| crystal | space group | functional | remark | hole effective mass mh* harmonically averaged over directions [m0] |
|---|---|---|---|---|
| HgAgAsO3 | Cc | PBEsol | doubtful | 1.702 |
| Al2SeS | P-6m2 | r²SCAN | - | 0.540 |